Relaxed structures from a DFT study of a Si vacancy near the interface of SiO2 on Si(111)

They can include metastable forms and reference structures, such as a clean host or a free molecule. Learned potentials proposed many of the starting structures, and made any amorphous part.

A periodic cell (H6O85Si181, charge -1, net moment 1 μB), relaxed in r2SCAN:
272
Lattice="11.5491 0 0 0 13.3358 0 -0.2515 0.7446 30.4363" pbc="T T T"
Si 9.459 3.592 0.582
Si 7.544 0.18 0.657
Si 11.379 0.257 0.709
Si 3.704 6.907 0.748
Si 11.539 6.856 0.721
Si 9.539 10.234 0.668
Si 1.805 10.265 0.735
Si 5.564 10.319 0.695
Si 1.884 3.419 0.816
Si 3.717 0.369 0.858
Si 7.563 6.806 0.852
Si 5.497 3.526 0.966
Si 7.542 9.131 1.342
Si 7.537 2.442 1.397
Si 11.377 2.471 1.478
Si 1.853 5.692 1.517
Si 9.566 5.776 1.492
Si 3.709 9.137 1.521
Si 11.447 9.095 1.458
Si 9.477 12.446 1.475
Si 1.782 12.505 1.477
Si 5.619 12.501 1.538
Si 5.596 5.781 1.605
Si 3.64 2.412 1.979
Si 7.511 2.456 3.781
Si 7.576 9.125 3.75
Si 11.436 9.071 3.804
Si 9.492 12.455 3.825
Si 11.385 2.435 3.866
Si 1.841 5.736 3.879
Si 5.623 5.782 3.937
Si 9.557 5.759 3.85
Si 3.737 9.147 3.873
Si 1.763 12.476 3.858
Si 5.636 12.483 3.889
Si 3.545 2.357 4.317
Si 9.423 1.363 4.577
Si 7.599 4.679 4.6
Si 1.824 7.988 4.611
Si 5.668 8.034 4.637
Si 9.499 8.001 4.584
Si 7.573 11.337 4.6
Si 11.417 11.289 4.558
Si 5.633 1.348 4.727
Si 11.46 4.649 4.676
Si 3.702 11.38 4.66
Si 3.724 4.658 4.785
Si 1.501 1.187 5.056
Si 9.595 1.388 6.913
Si -0.05 11.407 6.895
Si 0.062 4.631 7.022
Si 7.679 4.728 6.958
Si 1.878 8.048 6.965
Si 9.591 8.044 6.954
Si 5.724 8.098 6.991
Si 7.643 11.374 6.961
Si 3.76 11.512 7.019
Si 5.746 1.365 7.061
Si 3.785 4.719 7.105
Si 0.169 0.404 7.31
Si 9.61 3.61 7.721
Si -0.024 6.9 7.739
Si 1.862 10.29 7.717
Si 9.591 10.285 7.734
Si 7.703 0.256 7.757
Si 3.694 0.456 7.773
Si 1.972 3.387 7.763
Si 5.769 3.619 7.76
Si 3.812 6.966 7.775
Si 7.654 6.963 7.753
Si 5.693 10.333 7.758
Si 0.102 0.353 9.841
Si 3.874 0.308 10.112
Si 7.72 0.27 10.097
Si 1.935 3.638 10.086
Si 5.79 3.625 10.102
Si 9.618 3.619 10.071
Si -0.004 6.956 10.098
Si 3.833 6.974 10.117
Si 7.68 6.968 10.119
Si 1.877 10.286 10.073
Si 5.753 10.311 10.114
Si 9.62 10.308 10.094
Si 0.004 2.511 10.813
Si 1.918 12.52 10.812
Si 9.695 12.56 10.806
Si 3.859 2.546 10.89
Si 7.712 2.495 10.867
Si 1.922 5.845 10.899
Si 5.748 5.842 10.899
Si 9.618 5.849 10.861
Si -0.033 9.17 10.915
Si 3.812 9.199 10.862
Si 7.691 9.207 10.888
Si 5.789 12.523 10.917
Si -0.018 2.499 13.171
Si 7.724 2.488 13.215
Si 3.879 2.572 13.229
Si 9.635 5.856 13.21
Si 3.81 9.188 13.202
Si 1.883 12.485 13.172
Si 9.609 12.536 13.228
Si 1.931 5.846 13.261
Si 5.743 5.828 13.259
Si -0.046 9.162 13.296
Si 7.696 9.201 13.251
Si 5.773 12.517 13.277
Si 1.944 1.399 13.825
Si 7.718 4.722 13.923
Si 5.748 8.081 13.928
Si 5.777 1.43 14.01
Si -0.001 4.717 13.99
Si 1.915 8.066 14.041
Si -0.056 11.405 14.033
Si 3.82 11.397 13.995
Si 9.639 1.412 14.08
Si 9.563 8.04 14.11
Si 7.678 11.401 14.126
Si 3.821 4.758 14.174
Si 1.971 1.367 16.111
Si 7.739 4.684 16.24
Si 5.733 8.066 16.245
Si 0.022 4.727 16.346
Si 5.765 1.435 16.352
Si 1.922 8.066 16.397
Si -0.133 11.387 16.399
Si 3.779 11.372 16.351
Si 9.652 1.428 16.483
Si 9.516 7.972 16.511
Si 3.815 4.754 16.621
Si 7.604 11.361 16.566
Si 3.843 13.61 17.02
Si 1.853 3.472 17.142
Si 5.845 3.663 17.147
Si 7.485 6.815 17.149
Si -0.001 6.946 17.15
Si 1.804 10.304 17.087
Si 0.109 13.643 17.05
Si 9.659 3.698 17.227
Si 7.656 13.665 17.158
Si 3.891 7.072 17.29
Si 5.602 10.18 17.25
Si 9.529 10.191 17.294
H 3.795 13.646 18.501
O 0.569 0.473 18.641
O 1.553 3.017 18.724
O 6.94 6.497 18.705
O 1.675 10.351 18.724
O 7.468 0.542 18.789
O 6.19 3.892 18.759
O 9.772 3.923 18.875
O 4.174 7.46 18.898
O 5.297 9.869 18.873
O 9.566 9.985 18.949
Si 1.219 1.655 19.539
Si 0.212 6.84 19.478
Si 6.596 5.197 19.641
Si 4.582 8.746 19.834
H 1.256 5.859 19.857
O 10.303 6.292 20.04
O 0.648 8.303 20.096
Si 1.654 9.586 20.139
O 7.974 11.69 20.116
Si 9.561 4.844 20.204
Si 8.049 13.299 20.162
O 2.556 1.113 20.269
Si 8.921 10.405 20.37
O 9.569 13.788 20.356
O 7.967 4.941 20.459
O 3.187 9.222 20.505
O 0.148 1.935 20.714
O 5.338 5.386 20.661
O 5.57 8.487 21.118
O 8.027 9.25 21.061
O 1.152 10.654 21.236
Si 10.672 0.911 21.434
O 10.081 10.76 21.417
O 7.219 13.852 21.402
O 10.163 4.18 21.532
O 4.777 1.422 21.553
Si 3.178 1.482 21.703
O -0.099 12.925 21.937
Si 6.74 9.156 22.042
Si -0.087 11.312 22.016
O 2.711 2.974 22.147
Si 5.201 5.511 22.27
Si 6.039 0.892 22.397
O 10.044 1.791 22.65
O 1.396 6.795 22.578
O 6.322 10.62 22.593
O 6.649 6.085 22.682
O 3.95 6.445 22.747
O 2.664 13.785 22.85
Si 10.439 3.36 22.881
H 0.605 7.197 22.943
O 5.119 4.1 23.061
O 0.426 3.465 23.287
O 5.582 12.971 23.272
O 6.588 2 23.423
O 7.112 8.398 23.449
Si 1.995 3.4 23.544
Si 2.566 6.345 23.61
O 0.008 10.857 23.551
Si 6.043 11.561 23.872
Si 7.019 6.887 24.02
O 9.663 4.008 24.126
O 2.478 4.814 24.095
Si 5.967 3.279 24.162
Si 2.276 0.706 24.41
O 2.346 2.295 24.671
O 8.413 6.324 24.654
O 0.756 13.595 24.669
O 7.195 4.065 24.828
O 4.817 11.045 24.783
O 7.331 11.743 24.85
O 2.296 10.873 24.945
H 9.861 13.095 24.886
O 2.372 7.171 25.001
Si 0.712 10.587 24.967
Si 8.624 4.754 25.083
O 5.778 6.611 25.051
O 0.561 9.025 25.297
O 4.978 2.881 25.376
O 3.313 13.242 25.357
Si 3.547 11.653 25.578
Si 11.113 13.069 25.637
Si 1.454 7.938 26.091
O 0.01 11.554 26.056
Si 7.529 11.951 26.45
O 9.073 4.63 26.63
Si 5.707 6.268 26.643
O 7.499 13.516 26.843
O 0.325 7.114 26.939
O 8.93 11.263 26.89
O 10.967 13.985 26.946
Si 5.059 3.256 26.951
O 5.773 4.71 27.058
O 7.013 7.038 27.155
O 2.444 8.593 27.197
O 6.354 11.214 27.249
O 3.759 11.427 27.168
O 4.331 6.802 27.264
O 3.613 3.311 27.646
O 5.902 2.116 27.709
O 8.474 2.379 27.811
O 10.918 3.152 27.835
O 10.618 9.347 27.809
Si 9.395 3.689 27.915
Si 7.28 1.328 27.964
O 1.558 1.768 27.991
Si 3.728 8.073 28.04
Si 5.007 10.819 28.011
Si -0.044 1.657 28.075
O 9.446 7.025 28.078
Si 10.891 7.752 28.071
O 4.865 9.213 28.06
Si 9.297 10.251 28.099
Si 7.951 7.604 28.307
O 8.057 9.216 28.278
Si 2.679 2.635 28.771
O 9.168 4.41 29.35
O 7.264 14.04 29.448
O 11.037 1.055 29.496
O -0.001 7.543 29.522
O 3.335 7.656 29.535
O 9.446 11.105 29.455
O 5.062 11.364 29.518
O 3.51 1.594 29.702
O 1.972 3.805 29.658
O 7.251 7.174 29.679
H 1.586 11.002 29.676
H 4.938 4.236 29.941

A periodic cell (H6O85Si181, charge -1, net moment 1 μB), relaxed in r2SCAN:
272
Lattice="11.5491 0 0 0 13.3358 0 -0.2515 0.7446 30.4363" pbc="T T T"
Si 9.541 3.691 0.554
Si 7.621 0.253 0.673
Si 11.437 0.338 0.714
Si 1.947 3.514 0.743
Si 3.749 6.998 0.747
Si 9.586 10.322 0.705
Si 5.595 10.401 0.703
Si 3.766 0.45 0.822
Si 5.66 3.664 0.803
Si 7.609 6.923 0.847
Si 0.028 7.011 0.802
Si 1.828 10.351 0.776
Si 7.636 2.53 1.375
Si 11.45 2.571 1.436
Si 7.581 9.234 1.365
Si 1.889 5.786 1.497
Si 9.605 5.879 1.484
Si 3.74 9.219 1.534
Si 9.55 12.528 1.526
Si 1.832 12.587 1.507
Si 5.669 12.586 1.526
Si 5.655 5.88 1.577
Si 11.478 9.25 1.621
Si 3.813 2.572 1.763
Si 7.636 2.541 3.769
Si 11.47 2.55 3.811
Si 9.59 5.88 3.842
Si 7.614 9.228 3.772
Si 1.862 5.851 3.862
Si 5.682 5.891 3.907
Si 3.764 9.222 3.883
Si 1.823 12.587 3.892
Si 5.683 12.557 3.884
Si 9.557 12.56 3.892
Si 11.468 9.314 4.002
Si 3.781 2.557 4.053
Si 9.54 1.457 4.623
Si 7.637 4.764 4.586
Si 11.484 4.751 4.643
Si 1.835 8.096 4.645
Si 5.704 8.122 4.637
Si 9.534 8.117 4.624
Si 7.621 11.428 4.632
Si 5.739 1.434 4.678
Si 1.819 1.453 4.714
Si 3.778 4.792 4.723
Si 3.745 11.447 4.664
Si 11.466 11.581 4.897
Si 7.652 4.732 6.944
Si 5.725 1.384 7.021
Si 9.711 1.359 6.959
Si -0.054 4.731 6.991
Si 3.775 4.76 7.044
Si 1.831 8.1 6.995
Si 5.708 8.096 6.994
Si 9.548 8.094 6.99
Si 3.75 11.429 7.026
Si 7.633 11.408 6.998
Si 1.613 1.333 7.055
Si 11.447 11.702 7.412
Si 3.693 0.335 7.746
Si 7.715 0.304 7.737
Si 1.86 3.574 7.729
Si 5.729 3.624 7.745
Si 9.564 3.582 7.702
Si 3.774 6.989 7.779
Si 7.626 6.954 7.768
Si 11.472 6.956 7.758
Si 1.806 10.327 7.813
Si 5.694 10.311 7.78
Si 9.56 10.314 7.824
Si 11.453 13.247 9.748
Si 9.569 3.524 10.044
Si 1.835 3.517 10.069
Si 5.733 3.542 10.089
Si -0.064 6.888 10.116
Si 3.782 6.866 10.12
Si 7.62 6.864 10.131
Si 1.868 10.159 10.147
Si 5.704 10.223 10.135
Si 7.652 13.528 10.088
Si 3.766 13.552 10.109
Si 9.514 10.18 10.169
Si 11.46 2.247 10.635
Si 1.827 12.388 10.834
Si 7.656 2.411 10.857
Si 3.789 2.46 10.856
Si 1.85 5.738 10.889
Si 5.692 5.739 10.906
Si 9.57 5.75 10.864
Si 3.789 9.074 10.902
Si 7.608 9.079 10.939
Si 5.709 12.45 10.901
Si 9.546 12.401 10.913
Si -0.091 9.087 10.953
Si -0.086 2.348 13.051
Si 7.667 2.405 13.207
Si 3.814 2.484 13.204
Si 1.869 5.746 13.249
Si 9.578 5.766 13.211
Si 3.768 9.085 13.232
Si 1.818 12.388 13.187
Si 5.686 5.736 13.267
Si -0.101 9.069 13.327
Si 7.631 9.099 13.294
Si 5.705 12.434 13.271
Si 9.509 12.423 13.295
Si 1.877 1.308 13.797
Si -0.064 4.582 13.927
Si 7.661 4.633 13.931
Si 5.716 1.35 13.997
Si 5.693 7.976 13.972
Si 3.76 11.304 13.994
Si 9.583 1.32 14.066
Si 9.51 7.945 14.135
Si 1.862 7.963 14.05
Si 11.427 11.315 14.051
Si 3.762 4.665 14.166
Si 7.588 11.301 14.167
Si 1.916 1.292 16.084
Si 7.686 4.604 16.25
Si 5.71 1.36 16.341
Si -0.033 4.622 16.298
Si 5.69 7.982 16.285
Si 3.73 11.289 16.345
Si 1.879 7.974 16.407
Si 11.37 11.31 16.41
Si 9.61 1.35 16.469
Si 9.474 7.888 16.536
Si 3.764 4.679 16.616
Si 7.541 11.279 16.598
Si 3.786 13.532 16.997
Si 1.805 3.395 17.116
Si -0.041 6.838 17.134
Si 1.759 10.22 17.082
Si 0.069 13.568 17.051
Si 7.608 13.595 17.145
Si 5.789 3.584 17.154
Si 9.611 3.614 17.218
Si 7.446 6.732 17.177
Si 3.848 6.993 17.322
Si 5.544 10.105 17.273
Si 9.487 10.118 17.306
H 3.722 13.577 18.476
O 0.551 13.743 18.634
O 1.506 2.958 18.701
O 6.909 6.406 18.734
O 1.652 10.274 18.72
O 7.435 0.508 18.773
O 6.111 3.817 18.771
O 9.737 3.848 18.863
O 4.134 7.384 18.932
O 5.216 9.81 18.892
O 9.554 9.944 18.964
Si 1.195 1.598 19.526
Si 0.142 6.759 19.47
Si 6.548 5.105 19.662
H 1.169 5.785 19.909
Si 4.519 8.685 19.861
O 10.215 6.234 20.007
O 0.572 8.236 20.059
Si 1.59 9.508 20.131
O 7.94 11.653 20.094
Si 8.025 13.262 20.141
Si 9.514 4.768 20.191
O 2.546 1.084 20.253
O 9.553 13.731 20.325
Si 8.884 10.37 20.372
O 7.921 4.816 20.468
O 3.113 9.134 20.526
O 0.126 1.876 20.703
O 5.303 5.313 20.696
O 7.973 9.216 21.036
O 5.513 8.478 21.152
O 1.076 10.584 21.214
Si 10.641 0.86 21.418
O 7.213 13.823 21.387
O 4.777 1.417 21.531
O 10.163 4.136 21.514
O 10.015 10.726 21.453
Si 3.176 1.478 21.678
O -0.131 12.879 21.937
Si 6.707 9.149 22.046
Si -0.132 11.265 22.019
O 2.717 2.979 22.099
Si 5.182 5.488 22.301
Si 6.04 0.893 22.379
O 9.988 1.745 22.617
O 1.416 6.959 22.613
O 6.334 10.624 22.609
O 6.637 6.07 22.679
O 3.946 6.443 22.772
O 2.664 13.793 22.838
Si 10.425 3.302 22.858
H 0.654 7.391 23.002
O 5.092 4.103 23.136
O 0.417 3.332 23.25
O 5.583 12.982 23.271
O 6.606 2.014 23.38
O 7.108 8.392 23.442
Si 1.986 3.39 23.495
Si 2.551 6.381 23.619
O 0.006 10.826 23.555
Si 6.06 11.58 23.88
O 2.37 4.839 24.021
Si 7.035 6.88 24.005
O 9.69 3.984 24.11
Si 5.998 3.264 24.179
Si 2.305 0.731 24.404
O 2.41 2.324 24.637
O 8.446 6.32 24.602
O 0.782 13.64 24.686
O 7.231 4.062 24.819
O 4.842 11.058 24.799
O 2.315 10.907 24.928
O 7.348 11.795 24.858
H 9.892 13.117 24.866
Si 0.736 10.596 24.966
Si 8.66 4.759 25.055
O 5.821 6.621 25.068
O 2.398 7.138 25.055
O 0.618 9.032 25.309
O 3.343 13.265 25.347
O 5.064 2.819 25.416
Si 3.567 11.676 25.578
Si 11.134 13.093 25.635
O 0.035 11.576 26.043
Si 1.513 7.965 26.129
Si 7.549 12.043 26.453
O 9.124 4.685 26.602
Si 5.776 6.284 26.66
O 7.517 13.614 26.828
O 8.955 11.386 26.92
O 10.96 0.66 26.951
Si 5.103 3.264 26.973
O 5.818 4.719 27.049
O 0.4 7.193 27.042
O 7.106 7.027 27.157
O 2.542 8.649 27.175
O 3.771 11.455 27.17
O 4.421 6.838 27.309
O 6.374 11.325 27.267
O 3.634 3.347 27.61
O 5.912 2.153 27.809
O 8.475 2.473 27.82
O 10.936 3.179 27.817
O 10.644 9.447 27.761
O 1.567 1.807 27.923
Si 9.43 3.758 27.9
Si 7.316 1.387 27.992
Si 3.811 8.131 28.041
Si 5.036 10.881 28.015
Si -0.03 1.685 28.057
O 9.516 7.115 28.142
Si 10.941 7.881 28.123
O 4.95 9.27 28.05
Si 9.324 10.335 28.095
O 8.085 9.288 28.21
Si 8.004 7.676 28.3
Si 2.68 2.671 28.716
O 9.23 4.508 29.322
O 7.372 0.736 29.466
O 11.092 1.097 29.498
O 3.383 7.748 29.535
O 9.492 11.125 29.489
O 5.067 11.418 29.525
O 3.487 1.609 29.646
O 1.976 3.862 29.58
O 0.021 7.809 29.6
O 7.277 7.297 29.673
H 1.544 11.045 29.719
H 5.228 4.443 29.759

A periodic cell (H6O85Si181, charge -1, net moment 1 μB), relaxed in r2SCAN:
272
Lattice="11.5491 0 0 0 13.3358 0 -0.2515 0.7446 30.4363" pbc="T T T"
Si 7.594 0.198 0.645
Si 9.525 3.621 0.566
Si 11.422 0.283 0.698
Si 0.018 6.902 0.738
Si 3.74 6.933 0.744
Si 1.836 10.282 0.73
Si 5.592 10.335 0.694
Si 9.573 10.26 0.67
Si 3.761 0.39 0.794
Si 1.936 3.448 0.751
Si 5.63 3.591 0.83
Si 7.601 6.848 0.847
Si 7.575 9.165 1.348
Si 7.617 2.463 1.381
Si 11.44 2.504 1.456
Si 1.882 5.718 1.495
Si 9.596 5.805 1.486
Si 11.476 9.14 1.496
Si 3.737 9.155 1.525
Si 1.83 12.526 1.454
Si 5.657 12.524 1.512
Si 9.524 12.47 1.475
Si 5.643 5.811 1.586
Si 3.781 2.49 1.792
Si 7.617 2.467 3.775
Si 11.459 2.476 3.841
Si 9.579 5.801 3.845
Si 7.604 9.156 3.755
Si 1.823 12.509 3.833
Si 9.534 12.478 3.828
Si 1.859 5.774 3.862
Si 5.671 5.812 3.92
Si 3.761 9.155 3.872
Si 11.464 9.156 3.852
Si 5.673 12.497 3.867
Si 3.735 2.462 4.09
Si 9.526 1.364 4.612
Si 7.633 4.688 4.6
Si 1.834 8.021 4.62
Si 9.526 8.043 4.598
Si 5.699 8.053 4.633
Si 3.74 11.386 4.643
Si 7.607 11.363 4.605
Si 11.458 11.389 4.647
Si 5.718 1.367 4.683
Si 3.763 4.708 4.739
Si 11.478 4.685 4.657
Si 1.769 1.336 4.781
Si 9.56 1.311 6.954
Si 5.707 1.359 7.026
Si -0.05 4.686 7.006
Si 7.659 4.678 6.962
Si 5.71 8.044 6.991
Si 1.835 8.066 6.975
Si 9.549 8.057 6.97
Si 3.757 11.387 7.006
Si 7.621 11.36 6.97
Si 11.444 11.518 7.002
Si 3.76 4.707 7.065
Si 1.65 1.231 7.174
Si 9.582 3.536 7.747
Si 1.792 10.313 7.749
Si 7.647 0.241 7.767
Si 3.732 0.278 7.786
Si 1.844 3.52 7.788
Si 5.727 3.596 7.765
Si 7.638 6.917 7.764
Si 11.476 6.929 7.755
Si 3.768 6.95 7.776
Si 5.695 10.268 7.77
Si 9.574 10.297 7.758
Si -0.018 0.257 9.886
Si 1.859 3.592 10.132
Si 5.747 3.593 10.11
Si 9.585 3.58 10.095
Si -0.048 6.937 10.116
Si 3.793 6.937 10.122
Si 7.644 6.932 10.132
Si 1.843 10.263 10.103
Si 5.719 10.27 10.128
Si 9.572 10.287 10.123
Si 7.672 13.568 10.116
Si 3.801 0.254 10.15
Si -0.061 2.424 10.844
Si 3.812 2.509 10.883
Si 7.668 2.459 10.876
Si 1.876 5.814 10.909
Si 5.708 5.808 10.906
Si 9.581 5.813 10.874
Si -0.075 9.149 10.933
Si 3.774 9.162 10.874
Si 7.655 9.169 10.908
Si 1.827 12.49 10.855
Si 5.738 12.486 10.929
Si 9.632 12.522 10.886
Si -0.064 2.472 13.196
Si 3.832 2.537 13.231
Si 7.682 2.457 13.226
Si 9.599 5.826 13.224
Si 3.775 9.156 13.215
Si 1.844 12.447 13.205
Si 1.89 5.814 13.271
Si 5.704 5.797 13.268
Si -0.085 9.135 13.313
Si 7.656 9.169 13.272
Si 5.727 12.481 13.295
Si 9.535 12.492 13.281
Si 1.899 1.367 13.839
Si 7.679 4.691 13.931
Si 5.71 8.047 13.946
Si 5.734 1.4 14.015
Si -0.041 4.688 14.011
Si 1.878 8.035 14.05
Si 3.779 11.362 14.018
Si 9.594 1.38 14.101
Si 9.527 8.009 14.122
Si -0.104 11.377 14.055
Si 3.783 4.725 14.178
Si 7.622 11.362 14.172
Si 1.939 1.345 16.124
Si 7.707 4.659 16.248
Si 5.703 8.043 16.265
Si 5.729 1.411 16.359
Si -0.009 4.709 16.364
Si 1.894 8.038 16.407
Si 3.751 11.344 16.368
Si 11.386 11.363 16.417
Si 9.618 1.405 16.5
Si 9.487 7.947 16.521
Si 3.784 4.731 16.629
Si 7.564 11.333 16.604
Si 3.81 13.585 17.031
Si 1.776 10.277 17.096
Si 0.078 13.62 17.067
Si 1.823 3.45 17.152
Si 5.813 3.639 17.156
Si 9.628 3.675 17.237
Si 7.459 6.791 17.158
Si -0.029 6.926 17.165
Si 7.621 13.645 17.171
Si 3.862 7.049 17.309
Si 5.569 10.157 17.278
Si 9.503 10.163 17.307
H 3.766 13.62 18.511
O 1.528 2.998 18.736
O 6.926 6.471 18.717
O 1.655 10.316 18.734
O 0.544 13.789 18.656
O 7.435 0.54 18.801
O 6.157 3.87 18.769
O 9.743 3.905 18.883
O 4.144 7.438 18.919
O 5.254 9.85 18.898
O 9.567 9.944 18.961
Si 1.199 1.636 19.55
Si 0.17 6.828 19.494
Si 6.573 5.172 19.65
H 1.208 5.844 19.885
Si 4.544 8.726 19.857
O 10.254 6.285 20.041
O 0.604 8.289 20.118
O 7.977 11.67 20.078
Si 9.532 4.828 20.21
Si 1.619 9.565 20.153
Si 8.034 13.278 20.158
O 2.541 1.096 20.274
Si 8.909 10.383 20.37
O 9.547 13.785 20.36
O 7.938 4.904 20.475
O 3.147 9.191 20.531
O 0.133 1.917 20.729
O 5.316 5.375 20.668
O 5.537 8.487 21.142
O 7.996 9.242 21.057
O 1.12 10.648 21.236
Si 10.647 0.902 21.445
O 10.05 10.745 21.435
O 7.202 13.783 21.415
O 4.773 1.402 21.547
O 10.159 4.174 21.532
Si 3.173 1.47 21.702
Si 6.716 9.165 22.048
Si -0.115 11.3 22.026
O -0.134 12.914 21.956
O 2.72 2.966 22.143
Si 5.191 5.516 22.275
Si 6.034 0.882 22.397
O 1.383 6.812 22.597
O 6.312 10.639 22.591
O 10.019 1.789 22.656
O 6.637 6.103 22.676
O 3.938 6.447 22.751
Si 10.438 3.354 22.879
O 2.659 13.778 22.854
H 0.601 7.225 22.969
O 5.117 4.11 23.072
O 0.429 3.431 23.274
O 5.57 12.991 23.313
O 6.613 2.016 23.375
Si 1.997 3.391 23.537
O 7.096 8.416 23.456
Si 2.557 6.345 23.615
O -0.002 10.843 23.56
Si 6.041 11.57 23.881
Si 7.016 6.9 24.014
Si 5.991 3.278 24.144
O 9.688 4.027 24.127
O 2.462 4.811 24.085
Si 2.279 0.705 24.416
O 8.416 6.339 24.635
O 2.361 2.295 24.669
O 0.757 13.603 24.679
O 7.215 4.07 24.806
O 4.823 11.04 24.795
O 7.338 11.75 24.849
O 2.3 10.874 24.939
H 9.867 13.078 24.869
O 2.384 7.159 25.015
Si 0.718 10.583 24.97
Si 8.636 4.772 25.069
O 5.784 6.62 25.053
O 0.578 9.021 25.303
O 5.021 2.843 25.36
O 3.314 13.24 25.363
Si 3.55 11.652 25.582
Si 11.111 13.064 25.634
Si 1.476 7.941 26.101
O 0.021 11.554 26.058
Si 7.543 11.981 26.444
O 9.082 4.662 26.619
Si 5.725 6.263 26.641
O 7.525 13.551 26.823
Si 5.076 3.244 26.928
O 8.943 11.298 26.89
O 10.939 13.978 26.942
O 5.787 4.699 27.03
O 0.351 7.128 26.965
O 7.04 7.017 27.156
O 2.477 8.603 27.19
O 3.761 11.425 27.172
O 4.356 6.796 27.28
O 6.364 11.265 27.257
O 3.617 3.309 27.59
O 5.904 2.116 27.721
O 8.469 2.423 27.814
O 10.924 3.158 27.798
O 10.631 9.371 27.788
O 1.554 1.768 27.926
Si 9.411 3.719 27.899
Si 7.297 1.347 27.958
Si -0.046 1.663 28.047
Si 3.763 8.086 28.032
O 4.908 9.22 28.028
Si 5.022 10.829 28.004
O 9.47 7.049 28.089
Si 10.91 7.784 28.079
Si 9.309 10.271 28.086
O 8.066 9.234 28.235
Si 7.97 7.622 28.295
Si 2.677 2.63 28.707
O 9.218 4.446 29.335
O 7.307 14.046 29.438
O 11.065 1.083 29.486
O 0.013 7.614 29.537
O 3.37 7.692 29.533
O 9.464 11.104 29.455
O 5.065 11.355 29.518
O 3.507 1.577 29.626
O 1.972 3.809 29.588
O 7.271 7.217 29.675
H 1.603 10.988 29.672
H 5.181 4.356 29.787
